formula; space group; system; functional; remark; result
trivanadium tetrasulfide; C2/m; -; HSE06; -; calculated E_gap 0.00 eV
PtAu3; P-6m2; (11-20) surface, 7.0 Å film; LDA; -; electron work function 5.36 eV
Zr₆C₃O₂; C2/m; (110) face, 4.7 Å thick layer; LDA; -; density of states N(E) averaged over approximately EF ± 0.2 eV 0.790 states/eV per atom
Y2Rh5P2; P4/mmm; -; HSE12s; -; density of states N(E) averaged over approximately EF ± 0.4 eV 0.360 states/eV per atom
Ba2CoN2; C2/m; -; HSE06; -; net spin moment 0.40 Bohr magnetons per atom
Pd₇Cu₃; C2/m; neutral hydrogen interstitial defect (Hᵢ), supercell of 30 atoms; HSE06; -; density of states N(E) averaged over approximately EF ± 0.4 eV 0.585 states/eV per atom
La2RuPt3As4; P-4m2; neutral La vacancy, 30-atom cell; r²SCAN+SOC; -; density of states N(E) averaged over approximately EF ± 0.4 eV 0.546 states/eV per atom
ordered In₀.₂₅Al₀.₇₅P₀.₇₅As₀.₂₅; Cm; -; r2SCAN; -; cell volume per atom 22.3 Å3/atom
BaCu₂AgIn; I4mm; -; r2SCAN; -; "density 6.990 g/cm³; average nearest-neighbor distance ⟨dNN⟩ 2.795 Å; a-axis lattice constant 4.817 Å; length of lattice vector c 9.973 Å; mean Ag–neighbor distance (4 nearest neighbors) 2.643 Å; mean Cu–neighbor distance (4 nearest neighbors) 2.636 Å"
Ni₂PTe₂; P6₃/mmc; sheet, layer number N = 1; rVV10; -; energy of cleavage 0.49 J m⁻²
Mo₃VS₃Te₅; P1; bismuth dopant on a molybdenum site (Bi_{Mo}) (site 1 of 3), substitution level 1/6; r²SCAN+rVV10; -; substitutional energy 3.90 eV
AuInSb; F-43m; (110) surface, 11.8 Å film; LDA; doubtful: it includes the strain energy of another functional's geometry; specific surface energy 0.57 J m⁻²
SiSSe; P2₁/c; -; HSE06+D3; -; mean Si–neighbor distance (4 nearest neighbors) 2.202 Å
Sr2TaO4; I4/mmm; neutral O vacancy (next to 2 Ta), 35-atom cell; HSE06; -; density of states N(E) averaged over approximately EF ± 0.4 eV 0.118 states/eV per atom
MnC₂O₆; R-3; -; HISS; -; net spin moment 0.33 Bohr magnetons per atom
ScFe₄Si₂; P4₂/mnm; (001) face, 7.4 Å thick layer; r2SCAN; -; "density of states N(E) averaged over approximately EF ± 0.2 eV 0.833 states/eV per atom; spin polarisation near the Fermi level -20.53 %; largest atomic spin magnetic moment 2.661 μ_B"